Simulation summary

interstitial H near the a-HfO2/a-Al2O3 interface, within amorphous Al2O3, 0.3 Å off interface 2, attached to 1 O in charge state q = +1, to 2 Hf in charge state q = -1 | HSE06 (remark: one site in one model) | total spin magnetisation in charge state -1 0.00 Bohr magnetons | d(H–Hf), shortest bond of the H atom, q = -1 1.9 Å | intrinsic atomic orbital (IAO) partial charge of H in charge state -1 -0.25 e
Al on Ga's site with added F near the interface of amorphous Al2O3 on amorphous InGaZnO4, 0.4 Å into the amorphous InGaZnO4 from interface 1 | HSE06 (remark: one site in one model) | total spin magnetisation in charge state +1 0.00 Bohr magnetons
an N vacancy near the interface of Si3N4 on the polar faces of GaN, 3.9 Å into the GaN from interface 1, the Ga face, (0001), of GaN against Si3N4, at a site bonded to 4 Ga | HSE06 (remark: one site in one model) | total spin magnetisation in charge state +3 0.00 Bohr magnetons | shortest Ga-Ga distance across the vacancy in charge state +3 3.83 Å
interstitial H near the SiO2/Si0.75Ge0.25(110) interface, with the Si0.75Ge0.25 strained to Si, within amorphous SiO2, 5.2 Å off interface 2, attached to 1 O in charge state q = +1, to 1 Si in charge state q = -1 | HSE06 (remark: one site in one model; its depth differs with its charge) | total spin magnetisation in charge state +1 0.00 Bohr magnetons | d(H–O), shortest bond of the H atom, q = +1 0.997 Å | intrinsic atomic orbital (IAO) partial charge of H in charge state +1 0.43 e